{"compound": "hydroxyl-covered (0001) face of hexagonal La2O3 with an areal density of 10.0 OH nm⁻²", "system": "reaction O-H* + ZnEt2 → O-ZnEt* + C2H6 (first ligand exchange), A = 1.20 nm² per surface cell", "method": "r²SCAN+rVV10", "length of the new Zn-O bond in the product [Å]": 2.04}